When Th2Si3 (Imm2) is calculated with r²SCAN, the net magnetization is 0.0 Bohr magnetons per atom.